Simulation summary

Q: What does r²SCAN give for monoclinic Sr9Cu2Zn4O14 (space group C2/m, No. 12)?
A: The RMS atomic displacement (Sr, a axis, 298 K) is 0.084 Å, the √⟨u_b²⟩ of Sr at 298 K is 0.080 Å, the rms displacement of Sr along c at 298 K is 0.086 Å, the RMS atomic displacement (Cu, a axis, 298 K) is 0.078 Å, the √⟨u_b²⟩ of Cu at 298 K is 0.097 Å and the rms displacement of Cu along c at 298 K is 0.095 Å.

Task: estimate the r2SCAN+rVV10 result for monoclinic SrYScTe4 (space group P2/m, No. 10).
Answer: RMS atomic displacement (Sr, a axis, 298 K) 0.125 Å, √⟨u_b²⟩ of Sr at 298 K 0.104 Å, rms displacement of Sr along c at 298 K 0.103 Å, RMS atomic displacement (Y, a axis, 298 K) 0.102 Å, √⟨u_b²⟩ of Y at 298 K 0.097 Å and rms displacement of Y along c at 298 K 0.113 Å

Q: What does r2SCAN+rVV10 give for Ca6Se5S (space group C2/m)?
A: The RMS atomic displacement (S, a axis, 298 K) is 0.091 Å, the √⟨u_b²⟩ of S at 298 K is 0.091 Å and the rms displacement of S along c at 298 K is 0.091 Å.

Task: estimate the r2SCAN+U result for EuFeTeO6 (space group P-31c).
Answer: rms displacement of O along c at 298 K 0.088 Å and root-mean-square displacement of oxygen perpendicular to the c axis at 298 K 0.083 Å

Q: What does r²SCAN give for γ-B?
A: The RMS atomic displacement (B, a axis, 298 K) is 0.056 Å, the √⟨u_b²⟩ of B at 298 K is 0.056 Å and the rms displacement of B along c at 298 K is 0.062 Å.

Task: estimate the r2SCAN+U result for Sr2WMoO6 (space group P21/c).
Answer: RMS atomic displacement (Sr, a axis, 298 K) 0.082 Å, √⟨u_b²⟩ of Sr at 298 K 0.086 Å, rms displacement of Sr along c at 298 K 0.084 Å, RMS atomic displacement (W, a axis, 298 K) 0.052 Å, √⟨u_b²⟩ of W at 298 K 0.052 Å and rms displacement of W along c at 298 K 0.052 Å

Task: estimate the r²SCAN result for LaPtAlO6 (space group P312).
Answer: rms displacement of O along c at 298 K 0.095 Å and root-mean-square displacement of oxygen perpendicular to the c axis at 298 K 0.090 Å

Q: What does r2SCAN+rVV10 give for rhombohedral K2IBr (space group R-3m, No. 166)?
A: The rms displacement of K along c at 298 K is 0.172 Å, the root-mean-square displacement of potassium perpendicular to the c axis at 298 K is 0.172 Å, the rms displacement of I along c at 298 K is 0.168 Å, the root-mean-square displacement of iodine perpendicular to the c axis at 298 K is 0.169 Å, the rms displacement of Br along c at 298 K is 0.170 Å and the root-mean-square displacement of bromine perpendicular to the c axis at 298 K is 0.168 Å.

Task: estimate the r²SCAN result for orthorhombic ZrNbO4F (space group P2221, No. 17).
Answer: RMS atomic displacement (O, a axis, 298 K) 0.110 Å, √⟨u_b²⟩ of O at 298 K 0.085 Å, rms displacement of O along c at 298 K 0.099 Å, RMS atomic displacement (F, a axis, 298 K) 0.065 Å, √⟨u_b²⟩ of F at 298 K 0.129 Å and rms displacement of F along c at 298 K 0.141 Å

Task: estimate the r²SCAN result for trigonal Ca2Mg(CO3)3 (space group P31c, No. 159).
Answer: rms displacement of Ca along c at 298 K 0.095 Å, root-mean-square displacement of calcium perpendicular to the c axis at 298 K 0.094 Å, rms displacement of Mg along c at 298 K 0.096 Å, root-mean-square displacement of magnesium perpendicular to the c axis at 298 K 0.083 Å, rms displacement of C along c at 298 K 0.096 Å and root-mean-square displacement of carbon perpendicular to the c axis at 298 K 0.086 Å

Task: estimate the r2SCAN+U result for AgNiAlF6 (space group P-31c).
Answer: rms displacement of F along c at 298 K 0.138 Å and root-mean-square displacement of fluorine perpendicular to the c axis at 298 K 0.117 Å

Q: What does r2SCAN+rVV10 give for Ca4AsNTe (space group Cmcm)?
A: The RMS atomic displacement (Ca, a axis, 298 K) is 0.115 Å, the √⟨u_b²⟩ of Ca at 298 K is 0.104 Å, the rms displacement of Ca along c at 298 K is 0.112 Å, the RMS atomic displacement (As, a axis, 298 K) is 0.104 Å, the √⟨u_b²⟩ of As at 298 K is 0.086 Å and the rms displacement of As along c at 298 K is 0.106 Å.

Task: estimate the r²SCAN result for monoclinic La(CN2)Br (space group P21/m, No. 11).
Answer: RMS atomic displacement (N, a axis, 298 K) 0.077 Å, √⟨u_b²⟩ of N at 298 K 0.101 Å, rms displacement of N along c at 298 K 0.104 Å, RMS atomic displacement (Br, a axis, 298 K) 0.091 Å, √⟨u_b²⟩ of Br at 298 K 0.101 Å and rms displacement of Br along c at 298 K 0.098 Å

Task: estimate the r²SCAN result for olivine-type CaYGaO4 (space group Pnma, No. 62).
Answer: RMS atomic displacement (Ga, a axis, 298 K) 0.072 Å, √⟨u_b²⟩ of Ga at 298 K 0.076 Å, rms displacement of Ga along c at 298 K 0.060 Å, RMS atomic displacement (O, a axis, 298 K) 0.081 Å, √⟨u_b²⟩ of O at 298 K 0.082 Å and rms displacement of O along c at 298 K 0.076 Å

Task: estimate the r2SCAN+U result for monoclinic Na3Mn2SbO6 (space group C2/m, No. 12).
Answer: RMS atomic displacement (Sb, a axis, 298 K) 0.057 Å, √⟨u_b²⟩ of Sb at 298 K 0.057 Å, rms displacement of Sb along c at 298 K 0.064 Å, RMS atomic displacement (O, a axis, 298 K) 0.077 Å, √⟨u_b²⟩ of O at 298 K 0.076 Å and rms displacement of O along c at 298 K 0.080 Å

Task: estimate the r²SCAN result for Tb3Si2S8I (space group C2/c).
Answer: RMS atomic displacement (Tb, a axis, 298 K) 0.104 Å, √⟨u_b²⟩ of Tb at 298 K 0.097 Å, rms displacement of Tb along c at 298 K 0.103 Å, RMS atomic displacement (Si, a axis, 298 K) 0.092 Å, √⟨u_b²⟩ of Si at 298 K 0.091 Å and rms displacement of Si along c at 298 K 0.081 Å

Q: What does r2SCAN+rVV10 give for MgAl2Se2S2 (space group R-3m)?
A: The rms displacement of Mg along c at 298 K is 0.122 Å, the root-mean-square displacement of magnesium perpendicular to the c axis at 298 K is 0.106 Å, the rms displacement of Al along c at 298 K is 0.103 Å, the root-mean-square displacement of aluminum perpendicular to the c axis at 298 K is 0.096 Å, the rms displacement of Se along c at 298 K is 0.105 Å and the root-mean-square displacement of selenium perpendicular to the c axis at 298 K is 0.091 Å.

Q: What does r²SCAN give for orthorhombic Sc9Ni5Ge8 (space group Immm, No. 71)?
A: The RMS atomic displacement (Ge, a axis, 298 K) is 0.074 Å, the √⟨u_b²⟩ of Ge at 298 K is 0.078 Å and the rms displacement of Ge along c at 298 K is 0.078 Å.

Task: estimate the r²SCAN result for triclinic Bi4Ir2O11 (space group P-1, No. 2).
Answer: RMS atomic displacement (Bi, a axis, 298 K) 0.082 Å, √⟨u_b²⟩ of Bi at 298 K 0.081 Å, rms displacement of Bi along c at 298 K 0.079 Å, RMS atomic displacement (Ir, a axis, 298 K) 0.057 Å, √⟨u_b²⟩ of Ir at 298 K 0.055 Å and rms displacement of Ir along c at 298 K 0.062 Å

Q: What does r2SCAN+U give for Ga2V4O9 (space group C2/c)?
A: The RMS atomic displacement (Ga, a axis, 298 K) is 0.062 Å, the √⟨u_b²⟩ of Ga at 298 K is 0.060 Å, the rms displacement of Ga along c at 298 K is 0.065 Å, the RMS atomic displacement (V, a axis, 298 K) is 0.058 Å, the √⟨u_b²⟩ of V at 298 K is 0.058 Å and the rms displacement of V along c at 298 K is 0.061 Å.

Q: What does r²SCAN give for trigonal KNaThF6 (space group P-3, No. 147)?
A: The rms displacement of K along c at 298 K is 0.111 Å, the root-mean-square displacement of potassium perpendicular to the c axis at 298 K is 0.129 Å, the rms displacement of Na along c at 298 K is 0.178 Å, the root-mean-square displacement of sodium perpendicular to the c axis at 298 K is 0.118 Å, the rms displacement of Th along c at 298 K is 0.082 Å and the root-mean-square displacement of thorium perpendicular to the c axis at 298 K is 0.083 Å.

Task: estimate the r²SCAN result for monoclinic LiGaCl4 (space group P21/c, No. 14).
Answer: RMS atomic displacement (Li, a axis, 298 K) 0.197 Å, √⟨u_b²⟩ of Li at 298 K 0.246 Å, rms displacement of Li along c at 298 K 0.220 Å, RMS atomic displacement (Ga, a axis, 298 K) 0.141 Å, √⟨u_b²⟩ of Ga at 298 K 0.184 Å and rms displacement of Ga along c at 298 K 0.156 Å

Q: What does r²SCAN give for monoclinic RbAg(NO3)2 (space group P21/c, No. 14)?
A: The RMS atomic displacement (N, a axis, 298 K) is 0.158 Å, the √⟨u_b²⟩ of N at 298 K is 0.148 Å, the rms displacement of N along c at 298 K is 0.157 Å, the RMS atomic displacement (O, a axis, 298 K) is 0.189 Å, the √⟨u_b²⟩ of O at 298 K is 0.174 Å and the rms displacement of O along c at 298 K is 0.193 Å.

Task: estimate the r²SCAN result for tetragonal EuVO4 (space group I41/amd, No. 141).
Answer: rms displacement of Eu along c at 298 K 0.072 Å, root-mean-square displacement of europium perpendicular to the c axis at 298 K 0.076 Å, rms displacement of V along c at 298 K 0.065 Å, root-mean-square displacement of vanadium perpendicular to the c axis at 298 K 0.076 Å, rms displacement of O along c at 298 K 0.092 Å and root-mean-square displacement of oxygen perpendicular to the c axis at 298 K 0.107 Å

Q: What does r²SCAN give for orthorhombic BaCuScSe3 (space group Cmcm, No. 63)?
A: The RMS atomic displacement (Ba, a axis, 298 K) is 0.089 Å, the √⟨u_b²⟩ of Ba at 298 K is 0.105 Å, the rms displacement of Ba along c at 298 K is 0.125 Å, the RMS atomic displacement (Cu, a axis, 298 K) is 0.125 Å, the √⟨u_b²⟩ of Cu at 298 K is 0.116 Å and the rms displacement of Cu along c at 298 K is 0.114 Å.

Task: estimate the r²SCAN result for orthorhombic NaYSiO4 (space group Pnma, No. 62).
Answer: RMS atomic displacement (Na, a axis, 298 K) 0.110 Å, √⟨u_b²⟩ of Na at 298 K 0.104 Å, rms displacement of Na along c at 298 K 0.099 Å, RMS atomic displacement (Y, a axis, 298 K) 0.065 Å, √⟨u_b²⟩ of Y at 298 K 0.067 Å and rms displacement of Y along c at 298 K 0.070 Å

Task: estimate the r²SCAN result for Ca3ZnON2 (space group P4/mmm).
Answer: rms displacement of Ca along c at 298 K 0.075 Å, root-mean-square displacement of calcium perpendicular to the c axis at 298 K 0.078 Å, rms displacement of Zn along c at 298 K 0.072 Å, root-mean-square displacement of zinc perpendicular to the c axis at 298 K 0.089 Å, rms displacement of O along c at 298 K 0.075 Å and root-mean-square displacement of oxygen perpendicular to the c axis at 298 K 0.093 Å

Q: What does r2SCAN+U give for monoclinic Cr2(PO4)(P2O7) (space group C2/c, No. 15)?
A: The RMS atomic displacement (O, a axis, 298 K) is 0.085 Å, the √⟨u_b²⟩ of O at 298 K is 0.093 Å and the rms displacement of O along c at 298 K is 0.091 Å.

Task: estimate the r²SCAN result for SrCaAg2As2 (space group P-3m1).
Answer: rms displacement of As along c at 298 K 0.136 Å and root-mean-square displacement of arsenic perpendicular to the c axis at 298 K 0.090 Å

Task: estimate the r2SCAN+rVV10 result for monoclinic Sc4Te5Se (space group C2/m, No. 12).
Answer: RMS atomic displacement (Se, a axis, 298 K) 0.089 Å, √⟨u_b²⟩ of Se at 298 K 0.088 Å and rms displacement of Se along c at 298 K 0.092 Å

Task: estimate the r²SCAN result for rhombohedral CaGa2As2 (space group R-3m, No. 166).
Answer: rms displacement of Ca along c at 298 K 0.110 Å, root-mean-square displacement of calcium perpendicular to the c axis at 298 K 0.096 Å, rms displacement of Ga along c at 298 K 0.091 Å, root-mean-square displacement of gallium perpendicular to the c axis at 298 K 0.095 Å, rms displacement of As along c at 298 K 0.092 Å and root-mean-square displacement of arsenic perpendicular to the c axis at 298 K 0.082 Å

Task: estimate the r2SCAN+U result for triclinic Ca2NiTe4O10Cl2 (space group P-1, No. 2).
Answer: RMS atomic displacement (Te, a axis, 298 K) 0.087 Å, √⟨u_b²⟩ of Te at 298 K 0.094 Å, rms displacement of Te along c at 298 K 0.096 Å, RMS atomic displacement (Cl, a axis, 298 K) 0.131 Å, √⟨u_b²⟩ of Cl at 298 K 0.146 Å and rms displacement of Cl along c at 298 K 0.195 Å